Simulation summary

Task: estimate the r²SCAN+rVV10 result for La8IrPt3Te4 [R-3m].
Answer: 5d-projected local density of states at the Fermi level per eV per lanthanum atom 0.71, 4f-projected local density of states at the Fermi level per eV per lanthanum atom 0.080, 5d-projected local density of states at the Fermi level per eV per iridium atom 0.085, 5d-projected local density of states at the Fermi level per eV per platinum atom 0.050, 5s-projected local density of states at the Fermi level per eV per tellurium atom 0.009 and 5p-projected local density of states at the Fermi level per eV per tellurium atom 0.17

Task: estimate the r²SCAN result for LaRhIrSnP [P4/nmm].
Answer: 3p-projected local density of states at the Fermi level per eV per phosphorus atom 0.21

Task: estimate the r²SCAN result for CaPd4Al8 [I4/mmm].
Answer: 3d-projected local density of states at the Fermi level per eV per calcium atom 0.36, 4d-projected local density of states at the Fermi level per eV per palladium atom 0.16 and 3p-projected local density of states at the Fermi level per eV per aluminum atom 0.22

Q: What does r²SCAN give for CaLaCuAg [F-43m]?
A: The 3d-projected local density of states at the Fermi level per eV per calcium atom is 0.47, the 5d-projected local density of states at the Fermi level per eV per lanthanum atom is 1.25, the 4f-projected local density of states at the Fermi level per eV per lanthanum atom is 0.15, the 3d-projected local density of states at the Fermi level per eV per copper atom is 0.086 and the 4d-projected local density of states at the Fermi level per eV per silver atom is 0.050.

Q: What does r²SCAN give for Li2RhAl [F-43m]?
A: The 4d-projected local density of states at the Fermi level per eV per rhodium atom is 0.40 and the 3p-projected local density of states at the Fermi level per eV per aluminum atom is 0.52.

Task: estimate the r²SCAN result for Y4Pt2In5 [P2/m].
Answer: 4d-projected local density of states at the Fermi level per eV per yttrium atom 0.77, 5d-projected local density of states at the Fermi level per eV per platinum atom 0.13, 5s-projected local density of states at the Fermi level per eV per indium atom 0.038 and 5p-projected local density of states at the Fermi level per eV per indium atom 0.40

Task: estimate the r²SCAN result for Cs2Tl3Bi [C2/c].
Answer: 6s-projected local density of states at the Fermi level per eV per thallium atom 0.032, 6p-projected local density of states at the Fermi level per eV per thallium atom 0.40, 6s-projected local density of states at the Fermi level per eV per bismuth atom 0.009 and 6p-projected local density of states at the Fermi level per eV per bismuth atom 0.80

Task: estimate the r²SCAN result for Hf4PdGa [P4/mcc].
Answer: 5d-projected local density of states at the Fermi level per eV per hafnium atom 0.77, 4d-projected local density of states at the Fermi level per eV per palladium atom 0.15, 4s-projected local density of states at the Fermi level per eV per gallium atom 0.020 and 4p-projected local density of states at the Fermi level per eV per gallium atom 0.26

Q: What does r²SCAN+rVV10 give for La6AgTe8 [R-3]?
A: The 4d-projected local density of states at the Fermi level per eV per silver atom is 0.010, the 5d-projected local density of states at the Fermi level per eV per lanthanum atom is 0.85, the 4f-projected local density of states at the Fermi level per eV per lanthanum atom is 0.11, the 5s-projected local density of states at the Fermi level per eV per tellurium atom is 0.006 and the 5p-projected local density of states at the Fermi level per eV per tellurium atom is 0.048.

Q: What does r²SCAN give for Rb3KHg2F9 [P-3m1]?
A: The 5d-projected local density of states at the Fermi level per eV per mercury atom is 0.48 and the 2p-projected local density of states at the Fermi level per eV per fluorine atom is 0.20.

Task: estimate the r²SCAN result for PdSi4P4 [P1].
Answer: 4d-projected local density of states at the Fermi level per eV per palladium atom 0.061, 3p-projected local density of states at the Fermi level per eV per silicon atom 0.030 and 3p-projected local density of states at the Fermi level per eV per phosphorus atom 0.019

Task: estimate the r²SCAN+rVV10 result for Sc5SnTe5 [C2/m].
Answer: 3d-projected local density of states at the Fermi level per eV per scandium atom 0.49, 5s-projected local density of states at the Fermi level per eV per tin atom 0.001, 5p-projected local density of states at the Fermi level per eV per tin atom 0.083, 5s-projected local density of states at the Fermi level per eV per tellurium atom 0.001 and 5p-projected local density of states at the Fermi level per eV per tellurium atom 0.040

Task: estimate the r²SCAN result for Nb14MoIn [P4/mmm].
Answer: 4d-projected local density of states at the Fermi level per eV per niobium atom 1.06, 4d-projected local density of states at the Fermi level per eV per molybdenum atom 0.73, 5s-projected local density of states at the Fermi level per eV per indium atom 0.077 and 5p-projected local density of states at the Fermi level per eV per indium atom 0.35

Q: What does r²SCAN+rVV10 give for La10Ge3Se7 [C2/m]?
A: The 5d-projected local density of states at the Fermi level per eV per lanthanum atom is 0.54, the 4f-projected local density of states at the Fermi level per eV per lanthanum atom is 0.10, the 4s-projected local density of states at the Fermi level per eV per germanium atom is 0.003, the 4p-projected local density of states at the Fermi level per eV per germanium atom is 0.19 and the 4p-projected local density of states at the Fermi level per eV per selenium atom is 0.049.

Task: estimate the r²SCAN result for NbPdPt [Cmcm].
Answer: 4d-projected local density of states at the Fermi level per eV per niobium atom 0.75, 4d-projected local density of states at the Fermi level per eV per palladium atom 0.22 and 5d-projected local density of states at the Fermi level per eV per platinum atom 0.21

Task: estimate the r²SCAN result for MgRu6Si5 [Immm].
Answer: 4d-projected local density of states at the Fermi level per eV per ruthenium atom 0.28 and 3p-projected local density of states at the Fermi level per eV per silicon atom 0.085

Task: estimate the r²SCAN result for Y3Rh4In7 [C2/m].
Answer: 4d-projected local density of states at the Fermi level per eV per yttrium atom 0.57, 4d-projected local density of states at the Fermi level per eV per rhodium atom 0.51, 5s-projected local density of states at the Fermi level per eV per indium atom 0.043 and 5p-projected local density of states at the Fermi level per eV per indium atom 0.35

Q: What does r²SCAN give for HfMoC2 [R3m]?
A: The 5d-projected local density of states at the Fermi level per eV per hafnium atom is 0.042, the 4d-projected local density of states at the Fermi level per eV per molybdenum atom is 0.038 and the 2p-projected local density of states at the Fermi level per eV per carbon atom is 0.007.

Q: What does r²SCAN give for SrMnZr2N4 [Cmcm]?
A: The 4d-projected local density of states at the Fermi level per eV per strontium atom is 0.071, the 3d-projected local density of states at the Fermi level per eV per manganese atom is 0.46, the 4d-projected local density of states at the Fermi level per eV per zirconium atom is 0.14 and the 2p-projected local density of states at the Fermi level per eV per nitrogen atom is 0.10.

Q: What does r²SCAN+U give for Pu7PBr12 [R-3]?
A: The 6d-projected local density of states at the Fermi level per eV per plutonium atom is 0.30, the 5f-projected local density of states at the Fermi level per eV per plutonium atom is 1.92, the 3p-projected local density of states at the Fermi level per eV per phosphorus atom is 0.028 and the 4p-projected local density of states at the Fermi level per eV per bromine atom is 0.023.

Task: estimate the r²SCAN result for HfTiMnCo [P4mm].
Answer: 5d-projected local density of states at the Fermi level per eV per hafnium atom 0.21, 3d-projected local density of states at the Fermi level per eV per titanium atom 0.23, 3d-projected local density of states at the Fermi level per eV per manganese atom 0.26 and 3d-projected local density of states at the Fermi level per eV per cobalt atom 0.15

Q: What does r²SCAN give for Nb2NiS4 [Pnnm]?
A: The 3d-projected local density of states at the Fermi level per eV per nickel atom is 0.070, the 4d-projected local density of states at the Fermi level per eV per niobium atom is 0.057 and the 3p-projected local density of states at the Fermi level per eV per sulfur atom is 0.012.

Q: What does r²SCAN give for Zr2Cr3Si [Cmcm]?
A: The 4d-projected local density of states at the Fermi level per eV per zirconium atom is 0.76, the 3d-projected local density of states at the Fermi level per eV per chromium atom is 0.62 and the 3p-projected local density of states at the Fermi level per eV per silicon atom is 0.17.

Task: estimate the r²SCAN+rVV10 result for Y5Ga2Sb2 [Cmce].
Answer: 4d-projected local density of states at the Fermi level per eV per yttrium atom 0.54, 4s-projected local density of states at the Fermi level per eV per gallium atom 0.005, 4p-projected local density of states at the Fermi level per eV per gallium atom 0.067, 5s-projected local density of states at the Fermi level per eV per antimony atom 0.004 and 5p-projected local density of states at the Fermi level per eV per antimony atom 0.027

Task: estimate the r²SCAN+rVV10 result for WMo3Te2Se2S4 [P3m1].
Answer: 5d-projected local density of states at the Fermi level per eV per tungsten atom 0.031, 4d-projected local density of states at the Fermi level per eV per molybdenum atom 0.089, 5s-projected local density of states at the Fermi level per eV per tellurium atom 0.00, 5p-projected local density of states at the Fermi level per eV per tellurium atom 0.19, 4p-projected local density of states at the Fermi level per eV per selenium atom 0.00 and 3p-projected local density of states at the Fermi level per eV per sulfur atom 0.007

Q: What does r²SCAN give for Rb4CePa3O12 [Im-3m]?
A: The 5d-projected local density of states at the Fermi level per eV per cerium atom is 0.046, the 4f-projected local density of states at the Fermi level per eV per cerium atom is 0.38, the 6d-projected local density of states at the Fermi level per eV per protactinium atom is 0.026, the 5f-projected local density of states at the Fermi level per eV per protactinium atom is 0.21 and the 2p-projected local density of states at the Fermi level per eV per oxygen atom is 0.49.

Task: estimate the r²SCAN result for Mg3Ag [Pmmn].
Answer: 4d-projected local density of states at the Fermi level per eV per silver atom 0.025

Task: estimate the r²SCAN result for Hf3NiGe3 [C2/m].
Answer: 5d-projected local density of states at the Fermi level per eV per hafnium atom 0.67, 3d-projected local density of states at the Fermi level per eV per nickel atom 0.48, 4s-projected local density of states at the Fermi level per eV per germanium atom 0.008 and 4p-projected local density of states at the Fermi level per eV per germanium atom 0.098

Q: What does r²SCAN give for La6Mg5Ga [Cmmm]?
A: The 5d-projected local density of states at the Fermi level per eV per lanthanum atom is 1.38, the 4f-projected local density of states at the Fermi level per eV per lanthanum atom is 0.13, the 4s-projected local density of states at the Fermi level per eV per gallium atom is 0.022 and the 4p-projected local density of states at the Fermi level per eV per gallium atom is 0.68.

Task: estimate the r²SCAN result for Ca2Mg6Zn3 [P-62m].
Answer: 3d-projected local density of states at the Fermi level per eV per calcium atom 0.77 and 3d-projected local density of states at the Fermi level per eV per zinc atom 0.005

Q: What does r²SCAN+U give for La4Ni3FeO12 [P-1]?
A: The 5d-projected local density of states at the Fermi level per eV per lanthanum atom is 0.006, the 4f-projected local density of states at the Fermi level per eV per lanthanum atom is 0.005, the 3d-projected local density of states at the Fermi level per eV per nickel atom is 0.18, the 3d-projected local density of states at the Fermi level per eV per iron atom is 0.15 and the 2p-projected local density of states at the Fermi level per eV per oxygen atom is 0.14.

Q: What does r²SCAN give for Ca2Pd3Cu [R-3m]?
A: The 3d-projected local density of states at the Fermi level per eV per calcium atom is 0.28, the 4d-projected local density of states at the Fermi level per eV per palladium atom is 0.17 and the 3d-projected local density of states at the Fermi level per eV per copper atom is 0.11.